Computed values

La2Pd4Ge3Bi (P-4m2) by r²SCAN → formation energy -0.80 eV/atom